Calculated properties

* BiSbTe3 in P2/m, no. 10, interstitial Ar atom (Ar(i)), ordered alloy, chemical potentials referenced to the elemental phases: HSE (remark: an unsure finite-size correction; a lower state may be missing; not checked against measurements) formation energy (EF = Eg/2) 2.07 eV, equilibrium charge state for a mid-gap Fermi level 0.00 e, charge-state 0 formation energy (EF at the VB maximum) 2.07 eV
* ferroelectric LiTaO3 in R3c, no. 161, Ca-for-Ta substitution (Ca(Ta)), μi = μi(pure element) for every species: r²SCAN with HSE06 band edges (remark: not checked against measurements) formation energy (EF = Eg/2) 4.75 eV, equilibrium charge state for a mid-gap Fermi level -3 e